Simulation summary

At the DFT-r2SCAN level, monoclinic AgSbTe [C2/m] shows a compression modulus of 27 GPa.

At the DFT-r2SCAN level, the (150) surface plane of orthorhombic CSbTi₃ [Cmcm] shows a vacuum work function of 3.9 eV.

According to r2SCAN+rVV10, tetragonal hafnium zirconium silicide HfZr₂Si₂ [P4/mbm] has a Wulff shape elongation of 1, a flatness of the equilibrium crystal habit of 1.01, an area fraction of the dominant facet family in the Wulff shape of 34 %, a weighted surface energy of the Wulff shape of 2.33 J m⁻², a formation energy of a 5 nm nanoparticle of -0.599 eV atom⁻¹ and an equilibrium morphology sphericity of 0.97.

At the the study of adsorption in the RPA (on RPBE's orbitals and structures) level, the (110) surface plane of cubic ruthenium beryllium silicide Ru₂BeSi [Fm3̄m] shows a RPA energy of atop CO relative to its most stable non-atop site of -0.14 eV.